Simulation summary

formula, system, functional, remark, total carbon spin population [electrons], total cobalt spin population [electrons], total silicon spin population [electrons]
4H-carborundum, "Co-for-Si substitution (Co_Si), 4H polytype, Si(h) site, q = 0, S = 1/2, symmetry ~Cs", r²SCAN on HSE06 geometries, may be spin-contaminated, 0.05, 0.86, 0.09